DFT results

As₅O₆F₃ (space group #146); PBE; mass density: 2.29 g/cc; energy relative to the most stable decomposition products: 23 meV per atom; cohesive energy (E_coh): 4.10 eV atom⁻¹
TiVH₄ (space group #123); r2SCAN; volume: 6.9 Å3/atom
CuPt-type InGaP₂; HSE06; computed Eg^dir: 1.49 eV; mass density: 4.45 g/cc; energy relative to the most stable decomposition products: 40 meV per atom [measured: band gap 1.85 eV (CuPt-ordered, 298 K, ordered alloy, smallest gap observed)]
K₂Fe₅O₈ (space group #147); r2SCAN+U; net magnetic moment μ: 0.24 μB/atom
Sr₂OsSbO₆ (space group #14); r2SCAN; maximum local magnetic moment: 1.36 μB; magnetization: 0.00 T; energetic preference for ferromagnetism over the lowest-lying alternative ordering: -43 meV per magnetic atom
RbMnBiTe (space group #139); r2SCAN; mass density: 5.69 g/cc; energy relative to the most stable decomposition products: 158 meV per atom; cohesive energy (E_coh): 2.67 eV atom⁻¹; D(EF): 0.40 per eV per atom
Na₂Mg(SO₃)₂·2H₂O (space group #2); r2SCAN+rVV10; computed electronic band gap of an unsupported layer: 5.06 eV
Cr3GaH (space group Pm-3m); PBEsol; formation energy: 0.04 eV atom⁻¹
Cs₂K₄S₃ (space group #182); HSE06; computed Eg^dir: 3.22 eV
manganese(II) chromate (space group #63); r2SCAN+U; formation energy: -1.89 eV atom⁻¹
NaLiBe2N2 (space group P2/c); r2SCAN+rVV10; volume: 12.7 Å3/atom
Mg₅CdBi₄ (space group #160); r2SCAN; mass density: 6.10 g/cc; energy relative to the most stable decomposition products: 30 meV per atom; cohesive energy (E_coh): 2.12 eV atom⁻¹; D(EF): 0.08 per eV per atom
Co2FeS4 (space group Imma); r2SCAN; maximum local magnetic moment: 3.40 μB; magnetization: 0.17 T; magnitude of the spin polarisation of the Fermi-level density of states: 27 %; energetic preference for ferromagnetism over the lowest-lying alternative ordering: -51 meV per magnetic atom
ReFeB (space group #62), no spin; r2SCAN; mass density: 14.25 g/cc; cohesive energy (E_coh): 6.23 eV atom⁻¹; D(EF): 0.54 per eV per atom
Pd₂Sn (space group #189); PBE; mass density: 10.49 g/cc; energy relative to the most stable decomposition products: 3 meV per atom; cohesive energy (E_coh): 4.06 eV atom⁻¹; D(EF): 0.26 per eV per atom [measured: Pd2Sn (paolovite, Pnma): density 11.08 g/cm³ (calculated from cell, X-ray)]
Rh3P2 (space group P-4m2); r2SCAN; mass density: 8.87 g/cc; energy relative to the most stable decomposition products: 67 meV per atom; cohesive energy (E_coh): 5.38 eV atom⁻¹; D(EF): 0.44 per eV per atom
PtSi₂As₂ (space group #9); r2SCAN+rVV10; B0: 125 GPa
CoGaV₃Se₈ (space group #160); r2SCAN; mass density: 5.65 g/cc; energy relative to the most stable decomposition products: 1 meV per atom; cohesive energy (E_coh): 4.01 eV atom⁻¹
CsV₂O₅ (space group #59); r2SCAN; computed Eg^dir: 0.54 eV
KHg(CN)3 (space group P21); r2SCAN+rVV10; mass density: 3.50 g/cc; energy relative to the most stable decomposition products: 395 meV per atom; cohesive energy (E_coh): 4.72 eV atom⁻¹
Au₃TaS₄ (space group #146); HSE06; computed Eg^dir: 2.05 eV
Mg₂Ru₃Ir₂Si₃ (space group #166); r2SCAN; mass density: 10.46 g/cc; cohesive energy (E_coh): 5.64 eV atom⁻¹; D(EF): 0.27 per eV per atom
uranium rhodium germanide (space group #62); r2SCAN; formation energy: -0.74 eV atom⁻¹
ZrPd₂Zn (space group #194); r2SCAN; mass density: 9.04 g/cc; energy relative to the most stable decomposition products: 23 meV per atom; cohesive energy (E_coh): 4.51 eV atom⁻¹; D(EF): 0.49 per eV per atom